DFT results

formula; symmetry; system; theory; result
ordered Hf0.5Ti0.5Ge0.5Si1.5; C2, No. 5; ε_biax = -1.6% in the (010) plane; PET-OMat-S (machine-learned potential); volume 15 Å³/atom
HfMoN2; P-6m2, No. 187; -; LDA; volume 10 Å³/atom
Be3MnAu3Cd; R3; -; PET-OMat-S (machine-learned potential); volume 14 Å³/atom
Mn2Th; P6_3/mmc, No. 194; alternating spin-up and spin-down (11-20) planes; PBEsol; net magnetic moment 0.1 μB/atom